Within DFT (r2SCAN), interstitial Mg (Mg$_{\mathrm{i}}$) in VMoC (space group P3m1) is found to have an insertion voltage for a single Mg atom of -2.86 V, a relaxation volume of one Mg interstitial of 15.4 Å3 and a net cell magnetic moment change ΔM for one added Mg atom of 0.00 Bohr magnetons.

Within DFT (r2SCAN), Sc$_{3}$Ni$_{4}$Al (space group R-3m) is found to have a mean surface energy of the equilibrium morphology of 1.501 J m-2, a Wulff shape flatness of 1.05, an elongation of the equilibrium morphology of 1 and a formation energy of a 5 nm nanoparticle of -0.339 eV/atom.

Within r²SCAN+rVV10, HfTa$_{2}$C$_{3}$(105) surface (space group Immm) is found to have a WF of 3.36 eV.

anti-K2NiF4-type Sr$_{4}$Sb$_{2}$O was studied in DFT (r2SCAN), where its E$_{f}$ equals -1.82 eV/atom.

SrAg2GeTe4 (space group I222) was studied in r²SCAN+rVV10, where its bulk modulus equals 34 GPa.

LiNiCoO$_{4}$ (space group Imma) was studied in DFT (r2SCAN), where its G equals 82 GPa and its Young's modulus (Y) equals 212 GPa.

Within DFT (r2SCAN), Cr$_{3}$B$_{2}$(111) surface (space group P4/mbm) is found to have a surface formation energy of 3.28 J m-2.

Ba$_{3}$GeCl$_{2}$ (space group Immm) was studied in r²SCANh, where its average volume per atom equals 36.7 Å³ per atom.

Mg$_{3}$SeS$_{2}$(01-12) surface (space group P-3m1) was studied in DFT (r2SCAN), where its ionization potential (IP) equals 5.21 eV.

AgCd$_{2}$AlTe$_{4}$ (space group I-42m) (temperature: 300, carriers: electrons, doping: 19) was studied in DFT (r2SCAN), where its longitudinal elastic stiffness given to AMSET equals 64 GPa.

Within HSEsol, Tl$_{23}$Mg$_{4}$AuCl$_{32}$ (space group Cmmm) is found to have a net magnetization of 0.00 μB per atom.

LiSnTe$_{2}$ (space group C2/c) was studied in r²SCAN+rVV10, where its G equals 22 GPa and its Young's modulus (Y) equals 54 GPa.

Within r²SCAN+rVV10, Cu2InAlSeS3 (space group P1) is found to have a calculated density of 4.55 g/cm^3, an energy relative to competing phases of 25 meV atom⁻¹ and a cohesive energy of 4.08 eV/atom.

Within DFT (r2SCAN), Ca$_{7}$Al$_{3}$N$_{2}$ (space group Cmmm) is found to have a bulk modulus of 49 GPa.

perovskite ScCrO$_{3}$ was studied in r²SCAN (on a learned potential's structures, which DFT didn't relax again where its forces were small, with any size correction from that potential's own relaxations), where its diffusion barrier of interstitial copper along the most favourable path equals 0.331 eV.

Within DFT (r2SCAN), Hf3Pd3Al2 (space group C2/m) is found to have an average volume per atom of 17.7 Å³ per atom.

Ca16RuSi7O32 (space group Cm) was studied in DFT (r2SCAN), where its bulk modulus equals 97 GPa.

La$_{2}$MoO$_{5}$ (space group P4/m) was studied in DD-r²SCANH with spin-orbit coupling, where its calculated E$_{gap}$ equals 1.97 eV.

The (113) surface of VNi15Sn4 (space group P4/mmm) (no spin) was studied in DFT (r2SCAN), where its surface formation energy equals 1.87 J m-2.

CaAl$_{2}$O$_{4}$ (space group P2$_{1}$/m) was studied in DFT (r2SCAN), where its bulk modulus equals 169 GPa.

Within hybrid DFT (HSE06), Sn$_{2}$SiS$_{6}$ (space group Ibam) is found to have a calculated E$_{gap}$ of 2.70 eV.

Within DFT (r2SCAN), Cs$_{2}$Mg$_{3}$SnP$_{4}$ (space group Ibam) is found to have an average volume per atom of 28.4 Å³ per atom.

BaHf(BO3)2 (space group R-3) was studied in DFT (r2SCAN), where its E$_{f}$ equals -3.21 eV/atom.

BaGa$_{2}$B$_{2}$O$_{7}$ (space group Cmcm) was studied in DFT (r2SCAN), where its G equals 35 GPa and its Young's modulus (Y) equals 93 GPa.